{"compound": "(3-aminopropyl)triethoxysilane adsorbed on TiN(111), with a full layer of O in the places of the next N", "system": "associative (non-dissociative) adsorption at 0.68 nm⁻²", "method": "vdW-DF2", "remark": "an idealized termination; a bond of the surface opens", "shortest bond from adsorbate N to surface Ti [Å]": 2.15}